compound & system & theory & remark & result \\
\hline
MoO(C$_2$H$_5$)Cl$_2$ on Mo(110) & - & rev-vdW-DF2 & - & q$_{Bader}$(ads) -1.92 e; adsorption-induced work function shift Δφ for a surface area of 1.12 nm² per adsorbate -0.77 eV; highest harmonic vibrational frequency of the adsorbate 3041 1/cm \\
Si(OEt)4 adsorbed on α-quartz SiO2(0001) with 9.7 geminal silanols per nm² & 0.70 intact molecules per nm² & r2SCAN+rVV10 & - & total Bader charge summed over the adsorbate atoms, net of nuclear charge 0.06 e; adsorption-induced vacuum level shift -0.87 eV \\
SiH3 adsorbed on Co/Si-terminated CoSi(100) precovered with 12.8 Si per nm² & 1.17 nm² cell & rev-vdW-DF2 & - & q$_{Bader}$(ads) 0.04 e; work function change upon adsorption, ΔΦ 0.03 eV; highest harmonic vibrational frequency of the adsorbate 2144 1/cm \\
SiCl$_2$CH$_3$ on Cu(111) & - & rev-vdW-DF2 & - & q$_{Bader}$(ads) -0.13 e; adsorption-induced work function shift Δφ for a surface area of 0.9 nm² per adsorbate -0.18 eV; highest harmonic vibrational frequency of the adsorbate 3028 1/cm \\
NbH2Cp adsorbed on Si-terminated NbSi2(10-12) & - & rev-vdW-DF2 & the surface itself rearranges & q$_{Bader}$(ads) -0.04 e; adsorption-induced work function shift Δφ for a surface area of 1.53 nm² per adsorbate -0.62 eV; highest harmonic vibrational frequency of the adsorbate 3159 1/cm \\
CH2CHCHC adsorbed on N/Ti-terminated TiN(100) & - & rev-vdW-DF2 & - & q$_{Bader}$(ads) -0.41 e; adsorption-induced work function shift Δφ for a surface area of 1.07 nm² per adsorbate 0.24 eV; highest harmonic vibrational frequency of the adsorbate 3115 1/cm \\
Ru(tmm)(CO)3 adsorbed on Ru(0001) precovered with 1.9 tmm per nm² & 1.59 nm² cell, tmm: trimethylenemethane & rev-vdW-DF2 & - & q$_{Bader}$(ads) -1.20 e; work function change upon adsorption, ΔΦ 0.13 eV; highest harmonic vibrational frequency of the adsorbate 3110 1/cm \\
CH$_3$O* on Al/Ir-terminated IrAl(110) & - & rev-vdW-DF2 & - & q$_{Bader}$(ads) -0.80 e; adsorption-induced work function shift Δφ for a surface area of 1.02 nm² per adsorbate -0.62 eV; highest harmonic vibrational frequency of the adsorbate 3033 1/cm \\
Ta(HBr)(NH$_2$)* on the N-terminated ε-TaN(10-11) surface & - & rev-vdW-DF2 & - & q$_{Bader}$(ads) 0.68 e; adsorption-induced work function shift Δφ for a surface area of 1.12 nm² per adsorbate -0.84 eV; highest harmonic vibrational frequency of the adsorbate 3431 1/cm \\
TiCl$_4$ adsorbed on GaN(10-10) with one OH on each top Ga and one H on each top N & 1.01 intact molecules per nm² & r2SCAN+rVV10 & - & total Bader charge summed over the adsorbate atoms, net of nuclear charge -0.15 e; adsorption-induced vacuum level shift 1.15 eV \\
CH$_3$CHC(O)CHCHCHCH on Ir(111) & - & rev-vdW-DF2 & - & q$_{Bader}$(ads) -0.68 e; adsorption-induced work function shift Δφ for a surface area of 1.03 nm² per adsorbate -0.99 eV; highest harmonic vibrational frequency of the adsorbate 3006 1/cm \\
HNMe2 adsorbed on amorphous HfO2 with 6.7 F per nm² & 0.84 intact molecules per nm² & r2SCAN+rVV10 & one small patch, and a learned potential made the glass; the surface is metastable, as it has a lower form; a bond of the surface opens & total Bader charge summed over the adsorbate atoms, net of nuclear charge 0.13 e; adsorption-induced vacuum level shift -0.71 eV \\
CH3C(O)2CHC(CH2)O adsorbed on Rh(211) & - & rev-vdW-DF2 & - & q$_{Bader}$(ads) -1.32 e; adsorption-induced work function shift Δφ for a surface area of 1.07 nm² per adsorbate -0.33 eV; highest harmonic vibrational frequency of the adsorbate 3095 1/cm \\
AlCl3 on chlorinated rutile TiO2(110) (2.6 terminal Cl and 2.6 bridging Cl per nm²) & coverage 0.87 per nm², intact & r2SCAN+rVV10 & - & total Bader charge summed over the adsorbate atoms, net of nuclear charge 0.14 e; adsorption-induced vacuum level shift 0.70 eV \\
C$_2$H$_6$ adsorbate on a clean TiSi$_2$(001) substrate (C54 phase) & 0.64 intact molecules per nm² & r2SCAN+rVV10 & the thin slab distorts; the surface is metastable, as it has a lower form & total Bader charge summed over the adsorbate atoms, net of nuclear charge -0.05 e; adsorption-induced work function change -0.25 eV \\
H-capped diamond(111) (one H on every first-layer C) with adsorbed NH$_3$ & 1.14 intact molecules per nm² & r2SCAN+rVV10 & - & total Bader charge summed over the adsorbate atoms, net of nuclear charge -0.01 e; adsorption-induced vacuum level shift -0.12 eV \\